According to HSEsol, tetragonal TiNb3MoNi in I4/mmm has a cell volume per atom of 16 Å^3/atom.